Computed values

Compound & Symmetry & Method & E$_{mix}$ (ref. BaP$_{3}$ and BaAs$_{3}$, both C2/m) [meV atom⁻¹] \\
\hline
BaAsP$_{2}$ & #2 & B3PW91 & 12.47 \\